First-principles data

According to DFT-PBEsol, a Hf_{In} center (site 1 of 2) in monoclinic InGaP2 in Cm (16.7% Hf-doped) (remark: doubtful) has a total spin moment m_s of the cell of 0.445 μ_B and a max. atomic spin moment m_s of 0.171 μ_B.

According to DFT-r2SCAN, a V_{Al}^0 center in corundum (Al2O3) (cell size N_atoms = 40) has a total spin moment m_s of the cell of 3 μ_B and a max. atomic spin moment m_s of 0.449 μ_B.

At the rev-vdW-DF2 level, an O_{i}^0 center in cuprite Cu2O (cell size N_atoms = 24) (remark: doubtful: the moment doesn't fit the electron count, so bands are partly filled on this k-mesh) shows a total spin moment m_s of the cell of 1.875 μ_B and a max. atomic spin moment m_s of 0.360 μ_B.

At the DFT-PBE level, a Fe_{Al} center in monoclinic ScAlN2 in Cm (+1.5% biaxial strain in the (10-10) plane (cubic {211}), 1 in 9 substituted) shows a total spin moment m_s of the cell of 5 μ_B and a max. atomic spin moment m_s of 3.835 μ_B.